DFT results

As2Te2O9 (space group No. 167) was studied in r2SCAN meta-GGA, where its bulk modulus equals 120 GPa.
NaN (space group No. 62) was studied in r2SCAN meta-GGA, where its density equals 2.24 g/cm³ and its cohesive energy equals 3.02 eV/atom.
Within r2SCAN+rVV10, the ZnSb2 (103) surface (space group No. 122) is found to have a work function of 5.0 eV.
Cs4NiPdSbP3 (space group No. 11) was studied in r2SCAN meta-GGA, where its lattice thermal conductivity in its best direction at 300 K by the Boltzmann equation in r2SCAN equals 0.66 W/(m K).